Experimentally, MnSn2 (I4/mcm) has an ordered moment of 2.33 μB (tetragonal, for Mn, 4.2 K). According to HSE06 hybrid DFT, tetragonal manganese distannide (space group I4/mcm) has an average DOS within approximately ±0.4 eV of the Fermi level of 0.445 states/eV per atom, a spin polarization near the Fermi level of -22.30 % and a largest local magnetic moment (spin contribution) of 4.263 μB.

At the mTASK level, a neutral Nb vacancy (17-fold site) in Nb5BGe3 (space group P63/mcm) (36-atom cell) shows an average DOS within approximately ±0.4 eV of the Fermi level of 0.404 states/eV per atom.

According to r²SCAN+SOC, Zn substituting for Al (site 1 of 3) in Mg5Al9 (space group R-3m) (1 in 36) has an average DOS within approximately ±0.4 eV of the Fermi level of 0.388 states/eV per atom.

At the MS-B86bl level, Au2CuSn3 (space group Cmcm) shows an average DOS within approximately ±0.4 eV of the Fermi level of 0.375 states/eV per atom.

At the r2SCAN meta-GGA level, tetragonal NiCrMg₆O₈ (space group P4/mmm) shows an average DOS within approximately ±0.4 eV of the Fermi level of 0.102 states/eV per atom, a spin polarization near the Fermi level of -31.63 % and a largest local magnetic moment (spin contribution) of 3.115 μB.

At the HSE06 hybrid DFT level, tetragonal CuNi₄Y₂As₃ (space group P4̄m2) shows an average DOS within approximately ±0.4 eV of the Fermi level of 0.339 states/eV per atom.

At the MGGAC level, tetragonal ordered Hf₀.₅Zr₀.₂₅Ti₀.₂₅N (space group P4/mmm) shows an average DOS within approximately ±0.4 eV of the Fermi level of 0.370 states/eV per atom.

At the r2SCAN meta-GGA level, Al substituting for Zn (next to 1 Ge and 4 Zn) in Sr2Zn5Ge3 (space group Cmm2) (1 in 15) shows an average DOS within approximately ±0.4 eV of the Fermi level of 0.220 states/eV per atom.

At the WC level, tetragonal Ta₄HfSi₃ (space group I4/mcm) shows an average DOS within approximately ±0.4 eV of the Fermi level of 0.585 states/eV per atom.

According to HSE06 hybrid DFT, a neutral Pt monovacancy (site 2 of 4) in triclinic CuPt₂ (space group P1̄) (36-atom cell) has an average DOS within approximately ±0.4 eV of the Fermi level of 0.548 states/eV per atom.

According to HISS, a neutral N interstitial defect in rhombohedral ScCaS₂ (space group R3̄m) (28-atom cell) has an average DOS within approximately ±0.4 eV of the Fermi level of 0.268 states/eV per atom.

At the TM level, a neutral Bi vacancy (site 1 of 2) in Ca8Bi5S (space group I-4) (28-atom cell) (remark: doubtful: the average over energy may be far from the value at the Fermi level itself, and can even change the other way) shows an average DOS within approximately ±0.4 eV of the Fermi level of 0.117 states/eV per atom.